crystal & case & method & remark & log10 K_assoc at T = 25 °C & standard Gibbs free energy change for the reaction at 25 °C [kJ/mol] \\
\hline
conversion of aqueous [Ni(H2O)6]²⁺ to [Ni(C5HF6O2)(H2O)4]⁺ with uptake of one C5HF6O2⁻ and loss of 2 H2O & ligand, in any protonation state: hexafluoroacetylacetonate & ωB97M-V/SMD//B3LYP-D4 with no outer waters & this method missed its lab check; the method's mean absolute error on like measurements is 8.1 log units & 8.4 & -47.7 \\